Relaxed structures from a DFT study of interstitial Ta at the 90° Shockley partial in Si (Fd-3m)

They can include metastable forms and reference structures, such as a clean host or a free molecule. Learned potentials proposed many of the starting structures, and made any amorphous part.

The defect in the dipole's cell (Si576Ta, charge +2, net moment 1 μB), relaxed in r2SCAN:
577
Lattice="18.8433 -18.9121 -0.0004 21.0148 18.9121 -0.0003 0 0 15.3992" pbc="T T T"
Si 16.455 -12.985 0.048
Si 23.082 -12.989 0.045
Si 18.671 -12.2 0.041
Si 25.256 -12.155 0.036
Si 11.93 -9.844 0.033
Si 14.169 -9.046 0
Si 9.707 -5.785 0.048
Si 30.718 5.808 0.044
Si 32.949 6.669 0.05
Si 26.257 9.063 -0.002
Si 28.495 9.862 0.032
Si 15.194 12.134 0.009
Si 21.76 12.211 0.038
Si 17.361 12.987 0.041
Si 23.974 13.001 0.048
Si 21.007 -16.149 0.104
Si 16.557 -15.345 0.092
Si 7.476 -6.652 0.052
Si 9.695 -3.37 0.068
Si 31.773 -2.877 0.103
Si 5.068 -2.746 0.11
Si 35.358 2.768 0.104
Si 8.645 2.895 0.128
Si 30.724 3.392 0.061
Si 4.341 3.57 0.103
Si 17.267 15.338 0.059
Si 23.872 15.36 0.093
Si 19.438 16.166 0.094
Si 37.952 -0.39 0.191
Si 2.482 0.406 0.195
Si 4.739 -0.391 0.263
Si 35.697 0.413 0.251
Si 31.332 -0.608 0.499
Si 9.089 0.618 0.533
Si 29.062 -0.565 1.408
Si 11.359 0.627 1.422
Si 15.744 -0.397 1.687
Si 22.41 -0.383 1.746
Si 18.006 0.394 1.748
Si 24.67 0.415 1.684
Si 26.396 -3.591 1.805
Si 13.148 -3.473 1.822
Si 19.895 -3.541 1.823
Si 28.574 -2.816 1.77
Si 15.448 -2.742 1.816
Si 22.13 -2.731 1.812
Si 18.287 2.742 1.811
Si 24.97 2.759 1.814
Si 11.776 2.909 1.782
Si 27.268 3.496 1.818
Si 13.992 3.59 1.8
Si 20.522 3.551 1.822
Si 14.059 5.929 1.841
Si 11.908 9.687 1.846
Si 15.291 -9.838 1.929
Si 21.942 -9.845 1.917
Si 28.49 -9.805 1.865
Si 17.524 -9.055 1.917
Si 24.138 -9.038 1.908
Si 17.556 -6.692 1.874
Si 24.151 -6.695 1.868
Si 32.99 -6.018 1.946
Si 13.085 -5.853 1.879
Si 19.789 -5.9 1.866
Si 26.356 -5.924 1.851
Ta 30.734 -4.473 1.888
Si 20.634 5.909 1.863
Si 27.337 5.874 1.876
Si 16.265 6.694 1.863
Si 22.865 6.703 1.872
Si 9.684 6.786 1.859
Si 16.294 9.037 1.906
Si 22.902 9.066 1.916
Si 18.488 9.848 1.915
Si 25.132 9.851 1.928
Si 17.693 -16.139 2.025
Si 19.892 -15.348 2.02
Si 13.087 -13.016 1.981
Si 19.784 -12.992 1.972
Si 15.316 -12.211 1.968
Si 21.982 -12.199 1.964
Si 10.815 -9.022 1.959
Si 30.763 -6.933 1.96
Si 10.827 -6.617 1.96
Si 6.321 -5.884 1.983
Si 6.245 -3.512 2.022
Si 35.106 -2.698 2.007
Si 8.466 -2.648 2.03
Si 31.947 2.66 2.022
Si 5.436 2.769 2.038
Si 34.177 3.52 2.018
Si 7.566 3.658 2.041
Si 7.501 5.99 1.968
Si 29.595 6.635 1.958
Si 29.61 9.04 1.958
Si 18.454 12.202 1.964
Si 25.109 12.221 1.968
Si 20.649 13.002 1.971
Si 20.537 15.357 2.018
Si 22.734 16.155 2.026
Si 33.018 -3.611 2.117
Si 1.412 -0.398 2.114
Si 39.019 0.413 2.111
Si 34.619 -0.376 2.205
Si 5.805 0.422 2.212
Si 8.085 -0.311 2.393
Si 32.322 0.312 2.382
Si 12.374 -0.305 3.417
Si 28.025 0.341 3.412
Si 25.739 -0.388 3.586
Si 14.668 0.403 3.587
Si 16.55 -3.539 3.747
Si 23.188 -3.529 3.743
Si 18.811 -2.75 3.745
Si 25.406 -2.73 3.724
Si 12.024 -2.646 3.739
Si 19.082 -0.4 3.679
Si 21.336 0.412 3.679
Si 14.999 2.746 3.716
Si 28.39 2.677 3.74
Si 21.608 2.762 3.743
Si 17.222 3.535 3.74
Si 23.868 3.553 3.746
Si 10.773 3.755 3.733
Si 18.635 -9.842 3.847
Si 25.214 -9.832 3.838
Si 27.412 -9.059 3.802
Si 14.168 -9.047 3.85
Si 20.85 -9.049 3.838
Si 14.197 -6.666 3.808
Si 20.878 -6.691 3.796
Si 27.388 -6.739 3.782
Si 16.451 -5.902 3.794
Si 23.091 -5.885 3.789
Si 17.33 5.891 3.783
Si 23.971 5.916 3.792
Si 10.779 6.061 3.775
Si 13.001 6.726 3.772
Si 19.542 6.697 3.793
Si 26.224 6.683 3.806
Si 13.018 9.05 3.813
Si 19.578 9.055 3.836
Si 26.256 9.063 3.849
Si 15.212 9.829 3.833
Si 21.791 9.851 3.846
Si 16.556 -15.347 3.943
Si 16.454 -12.987 3.899
Si 23.078 -12.994 3.895
Si 18.67 -12.202 3.891
Si 25.252 -12.164 3.888
Si 11.929 -9.846 3.882
Si 7.476 -6.652 3.902
Si 29.62 -6.145 3.865
Si 9.707 -5.785 3.897
Si 29.569 -3.745 3.866
Si 9.695 -3.37 3.918
Si 30.722 3.385 3.914
Si 30.717 5.803 3.894
Si 32.948 6.667 3.901
Si 28.495 9.862 3.882
Si 15.188 12.166 3.903
Si 21.76 12.211 3.891
Si 17.362 12.996 3.896
Si 23.973 13.001 3.898
Si 23.871 15.36 3.943
Si 21.005 -16.151 3.954
Si 31.821 -2.865 4.013
Si 5.068 -2.746 3.959
Si 37.948 -0.389 4.042
Si 2.481 0.404 4.046
Si 35.357 2.764 3.958
Si 8.646 2.897 3.979
Si 4.338 3.566 3.953
Si 17.252 15.346 3.965
Si 19.428 16.167 3.952
Si 4.738 -0.391 4.112
Si 35.691 0.409 4.116
Si 31.302 -0.608 4.372
Si 9.089 0.619 4.383
Si 29.041 -0.584 5.268
Si 11.36 0.627 5.271
Si 15.744 -0.396 5.537
Si 24.669 0.413 5.539
Si 22.409 -0.383 5.599
Si 18.006 0.394 5.598
Si 11.776 2.909 5.632
Si 13.991 3.59 5.649
Si 28.518 -9.803 5.722
Si 17.556 -6.692 5.724
Si 24.149 -6.698 5.72
Si 13.085 -5.853 5.728
Si 19.789 -5.9 5.717
Si 26.354 -5.931 5.71
Si 26.396 -3.595 5.658
Si 13.148 -3.473 5.672
Si 19.895 -3.542 5.675
Si 28.592 -2.847 5.724
Si 15.449 -2.741 5.666
Si 22.129 -2.731 5.666
Si 18.287 2.742 5.661
Si 24.97 2.758 5.665
Si 27.267 3.496 5.672
Si 20.521 3.551 5.672
Si 14.059 5.929 5.695
Si 20.633 5.909 5.713
Si 27.337 5.874 5.728
Si 16.263 6.698 5.711
Si 22.864 6.703 5.722
Si 9.684 6.793 5.712
Si 11.905 9.789 5.73
Si 13.089 -13.015 5.831
Si 19.783 -12.993 5.822
Si 15.317 -12.209 5.818
Si 21.981 -12.2 5.814
Si 15.292 -9.838 5.779
Si 21.94 -9.846 5.768
Si 17.524 -9.055 5.767
Si 10.815 -9.022 5.808
Si 24.136 -9.041 5.76
Si 30.77 -6.811 5.768
Si 10.828 -6.618 5.81
Si 32.937 -5.995 5.835
Si 6.32 -5.884 5.832
Si 7.504 5.989 5.819
Si 29.596 6.633 5.808
Si 16.29 9.043 5.757
Si 29.611 9.038 5.807
Si 22.901 9.066 5.766
Si 18.484 9.851 5.766
Si 25.131 9.852 5.778
Si 18.454 12.205 5.819
Si 25.109 12.222 5.818
Si 20.648 13.004 5.822
Si 17.693 -16.14 5.876
Si 19.891 -15.348 5.87
Si 32.87 -3.672 5.915
Si 6.244 -3.512 5.872
Si 34.99 -2.756 5.89
Si 8.465 -2.648 5.879
Si 31.953 2.659 5.871
Si 5.436 2.768 5.888
Si 34.177 3.524 5.869
Si 7.566 3.658 5.891
Si 20.537 15.358 5.872
Si 22.733 16.155 5.875
Si 1.41 -0.398 5.964
Si 39.016 0.413 5.963
Si 34.616 -0.412 6.056
Si 5.805 0.422 6.061
Si 8.085 -0.311 6.242
Si 32.333 0.316 6.227
Si 12.373 -0.305 7.266
Si 28.031 0.329 7.274
Si 25.742 -0.39 7.441
Si 14.667 0.404 7.437
Si 19.081 -0.4 7.529
Si 21.335 0.411 7.53
Si 27.417 -9.057 7.647
Si 20.878 -6.691 7.647
Si 27.422 -6.738 7.631
Si 16.452 -5.902 7.644
Si 23.092 -5.886 7.641
Si 29.665 -3.758 7.609
Si 16.55 -3.54 7.597
Si 23.192 -3.53 7.595
Si 18.812 -2.75 7.596
Si 25.411 -2.732 7.581
Si 12.024 -2.646 7.588
Si 14.998 2.748 7.567
Si 28.396 2.669 7.586
Si 21.608 2.762 7.593
Si 17.22 3.536 7.588
Si 23.868 3.553 7.596
Si 10.772 3.754 7.583
Si 17.327 5.893 7.632
Si 23.971 5.915 7.642
Si 10.779 6.058 7.624
Si 13 6.726 7.625
Si 19.541 6.698 7.642
Si 16.454 -12.987 7.748
Si 23.079 -12.993 7.745
Si 18.67 -12.201 7.741
Si 25.252 -12.162 7.737
Si 11.93 -9.845 7.732
Si 18.635 -9.842 7.697
Si 25.22 -9.829 7.688
Si 14.169 -9.047 7.7
Si 20.85 -9.049 7.688
Si 14.197 -6.666 7.658
Si 29.639 -6.061 7.651
Si 9.707 -5.785 7.747
Si 30.718 5.801 7.743
Si 26.223 6.685 7.655
Si 13.011 9.044 7.651
Si 19.576 9.056 7.686
Si 26.256 9.065 7.698
Si 15.205 9.823 7.688
Si 21.789 9.852 7.696
Si 28.496 9.861 7.731
Si 15.188 12.155 7.749
Si 21.76 12.212 7.742
Si 17.354 13 7.748
Si 23.973 13.002 7.749
Si 21.005 -16.151 7.804
Si 16.555 -15.346 7.792
Si 7.477 -6.652 7.751
Si 9.695 -3.37 7.767
Si 31.782 -2.882 7.837
Si 5.066 -2.746 7.809
Si 35.357 2.761 7.806
Si 8.646 2.895 7.829
Si 30.727 3.384 7.763
Si 4.338 3.567 7.803
Si 32.949 6.668 7.75
Si 17.252 15.351 7.801
Si 23.868 15.36 7.794
Si 19.425 16.165 7.803
Si 37.944 -0.391 7.892
Si 2.481 0.405 7.895
Si 4.738 -0.391 7.962
Si 35.686 0.405 7.956
Si 31.334 -0.603 8.224
Si 9.089 0.617 8.233
Si 29.066 -0.608 9.117
Si 11.359 0.626 9.121
Si 15.744 -0.398 9.385
Si 22.41 -0.382 9.45
Si 18.006 0.394 9.447
Si 24.669 0.413 9.389
Si 26.366 -5.926 9.548
Si 26.43 -3.588 9.507
Si 13.147 -3.473 9.521
Si 19.897 -3.541 9.526
Si 28.64 -2.888 9.481
Si 15.447 -2.742 9.515
Si 22.133 -2.731 9.516
Si 18.287 2.742 9.509
Si 24.97 2.757 9.514
Si 11.775 2.908 9.482
Si 27.268 3.495 9.516
Si 13.99 3.59 9.501
Si 20.521 3.55 9.521
Si 14.056 5.928 9.545
Si 15.293 -9.835 9.629
Si 21.943 -9.845 9.618
Si 28.52 -9.804 9.566
Si 17.525 -9.053 9.617
Si 24.139 -9.039 9.608
Si 30.746 -6.797 9.581
Si 17.558 -6.691 9.575
Si 24.161 -6.696 9.568
Si 13.085 -5.853 9.578
Si 19.791 -5.899 9.568
Si 20.633 5.909 9.561
Si 27.337 5.874 9.574
Si 16.262 6.695 9.563
Si 22.864 6.703 9.571
Si 9.684 6.793 9.56
Si 16.29 9.037 9.605
Si 22.902 9.066 9.614
Si 11.904 9.8 9.566
Si 18.483 9.851 9.616
Si 25.132 9.853 9.627
Si 17.694 -16.139 9.725
Si 19.891 -15.347 9.72
Si 13.092 -13.011 9.681
Si 19.784 -12.992 9.671
Si 15.319 -12.206 9.668
Si 21.982 -12.199 9.663
Si 10.815 -9.022 9.658
Si 10.827 -6.618 9.66
Si 32.922 -5.985 9.669
Si 6.321 -5.884 9.682
Si 32.871 -3.654 9.741
Si 6.245 -3.512 9.72
Si 34.995 -2.755 9.731
Si 8.466 -2.648 9.728
Si 31.96 2.667 9.724
Si 5.436 2.768 9.738
Si 34.181 3.529 9.717
Si 7.565 3.658 9.741
Si 7.505 5.989 9.668
Si 29.596 6.634 9.656
Si 29.611 9.039 9.657
Si 18.451 12.204 9.665
Si 25.109 12.223 9.667
Si 20.645 13.004 9.672
Si 20.534 15.359 9.722
Si 22.731 16.155 9.728
Si 1.41 -0.398 9.813
Si 39.017 0.414 9.809
Si 34.624 -0.409 9.906
Si 5.804 0.422 9.911
Si 8.084 -0.311 10.092
Si 32.347 0.331 10.077
Si 12.373 -0.306 11.116
Si 28.04 0.338 11.101
Si 25.752 -0.387 11.287
Si 14.668 0.4 11.286
Si 29.677 -3.76 11.402
Si 16.549 -3.538 11.447
Si 23.199 -3.529 11.445
Si 18.809 -2.749 11.444
Si 25.421 -2.73 11.417
Si 12.024 -2.647 11.438
Si 19.081 -0.399 11.38
Si 21.335 0.412 11.38
Si 15 2.741 11.414
Si 28.397 2.676 11.432
Si 21.608 2.763 11.442
Si 17.222 3.532 11.438
Si 23.868 3.554 11.445
Si 10.772 3.754 11.433
Si 18.637 -9.84 11.547
Si 25.221 -9.827 11.536
Si 27.418 -9.054 11.49
Si 14.169 -9.045 11.549
Si 20.852 -9.048 11.537
Si 14.197 -6.665 11.507
Si 20.883 -6.69 11.497
Si 27.423 -6.734 11.476
Si 29.641 -6.061 11.491
Si 16.451 -5.901 11.494
Si 23.099 -5.885 11.487
Si 17.331 5.886 11.478
Si 23.971 5.916 11.491
Si 10.779 6.059 11.472
Si 12.997 6.737 11.473
Si 19.542 6.696 11.491
Si 26.223 6.686 11.502
Si 13.005 9.059 11.491
Si 19.58 9.053 11.531
Si 26.256 9.065 11.546
Si 15.204 9.825 11.532
Si 21.792 9.851 11.544
Si 16.556 -15.344 11.642
Si 16.456 -12.985 11.598
Si 23.08 -12.992 11.595
Si 18.671 -12.2 11.59
Si 25.253 -12.16 11.586
Si 11.93 -9.844 11.582
Si 7.477 -6.652 11.601
Si 9.707 -5.785 11.597
Si 9.695 -3.37 11.617
Si 30.728 3.39 11.611
Si 30.719 5.805 11.594
Si 32.95 6.67 11.599
Si 28.496 9.862 11.581
Si 15.182 12.157 11.579
Si 21.761 12.211 11.588
Si 17.349 13 11.593
Si 23.974 13.002 11.598
Si 17.24 15.351 11.648
Si 23.874 15.361 11.641
Si 21.006 -16.15 11.653
Si 31.786 -2.874 11.671
Si 5.07 -2.746 11.658
Si 37.95 -0.39 11.741
Si 2.481 0.405 11.744
Si 35.359 2.764 11.655
Si 8.646 2.896 11.678
Si 4.339 3.568 11.652
Si 19.417 16.165 11.654
Si 4.738 -0.391 11.812
Si 35.696 0.41 11.802
Si 31.343 -0.595 12.068
Si 9.089 0.618 12.082
Si 29.076 -0.563 12.958
Si 11.359 0.625 12.971
Si 28.614 -2.842 13.223
Si 15.743 -0.397 13.236
Si 24.675 0.414 13.236
Si 22.413 -0.382 13.298
Si 18.005 0.394 13.298
Si 11.776 2.907 13.331
Si 13.992 3.585 13.346
Si 28.517 -9.801 13.412
Si 30.753 -6.781 13.43
Si 17.558 -6.69 13.424
Si 24.162 -6.693 13.419
Si 13.085 -5.853 13.428
Si 19.79 -5.899 13.415
Si 26.372 -5.926 13.394
Si 26.416 -3.59 13.36
Si 13.147 -3.473 13.372
Si 19.895 -3.54 13.372
Si 15.447 -2.742 13.366
Si 22.129 -2.73 13.361
Si 18.287 2.742 13.36
Si 24.972 2.76 13.363
Si 27.268 3.502 13.362
Si 20.521 3.551 13.372
Si 14.06 5.922 13.383
Si 20.634 5.909 13.412
Si 27.337 5.879 13.422
Si 16.265 6.689 13.407
Si 22.865 6.703 13.421
Si 9.684 6.794 13.408
Si 16.296 9.03 13.441
Si 11.897 9.808 13.412
Si 13.091 -13.01 13.53
Si 19.785 -12.991 13.521
Si 15.319 -12.206 13.517
Si 21.983 -12.197 13.513
Si 15.293 -9.835 13.479
Si 21.943 -9.843 13.467
Si 17.525 -9.053 13.467
Si 10.815 -9.021 13.508
Si 24.14 -9.037 13.455
Si 10.827 -6.617 13.51
Si 32.933 -5.996 13.51
Si 6.321 -5.884 13.532
Si 7.505 5.991 13.517
Si 29.596 6.636 13.506
Si 29.611 9.04 13.507
Si 22.902 9.066 13.464
Si 18.487 9.846 13.461
Si 25.132 9.852 13.477
Si 18.454 12.2 13.505
Si 25.11 12.222 13.517
Si 20.648 13.003 13.519
Si 17.695 -16.138 13.575
Si 19.893 -15.347 13.57
Si 32.855 -3.671 13.581
Si 6.245 -3.512 13.571
Si 34.98 -2.748 13.578
Si 8.466 -2.648 13.579
Si 31.957 2.672 13.574
Si 5.436 2.769 13.587
Si 34.18 3.531 13.565
Si 7.565 3.659 13.59
Si 20.544 15.358 13.561
Si 22.739 16.156 13.574
Si 1.413 -0.397 13.663
Si 39.02 0.414 13.658
Si 34.629 -0.402 13.751
Si 5.805 0.422 13.761
Si 8.085 -0.311 13.942
Si 32.355 0.335 13.921
Si 12.373 -0.305 14.966
Si 28.044 0.353 14.955
Si 25.754 -0.383 15.137
Si 14.667 0.403 15.137
Si 29.511 -3.664 15.215
Si 19.081 -0.4 15.228
Si 21.335 0.412 15.228
Si 27.422 -9.043 15.335
Si 20.88 -6.69 15.345
Si 27.424 -6.716 15.338
Si 29.643 -6.023 15.331
Si 16.451 -5.901 15.344
Si 23.094 -5.883 15.335
Si 16.55 -3.539 15.297
Si 23.191 -3.526 15.289
Si 18.81 -2.75 15.294
Si 25.411 -2.726 15.269
Si 12.024 -2.646 15.289
Si 14.999 2.746 15.265
Si 28.392 2.687 15.279
Si 21.609 2.762 15.292
Si 17.221 3.535 15.289
Si 23.868 3.554 15.294
Si 10.772 3.753 15.282
Si 17.329 5.891 15.33
Si 23.972 5.916 15.341
Si 10.778 6.058 15.319
Si 13.003 6.714 15.313
Si 19.542 6.697 15.342
Si 13.027 9.034 15.304
Si 18.636 -9.841 15.397
Si 25.222 -9.819 15.386
Si 20.851 -9.048 15.387
Si 14.197 -6.665 15.357
Si 26.224 6.684 15.354
Si 19.578 9.055 15.382
Si 15.221 9.805 15.376
Si 21.791 9.851 15.395
